Calculated properties

HfO2 (space group Pca21), F on O's site next to interstitial H, charge -1, spin 1/2, on the O site with 3 Hf at a mean 2.10 Å, about C1 symmetry, nucleus: O with 3 Hf at 2.04 to 2.14 Å and 1 H at 2.31 Å, 2.14 Å from the atom with the most spin by r²SCAN on HSE06 geometries (remark: this charge is never the stable one; the electron may be partly the host's own) => nuclear quadrupole coupling constant of ¹⁷O 1.64 MHz, integrated spin magnetization in the atom's Voronoi volume 0.069 electrons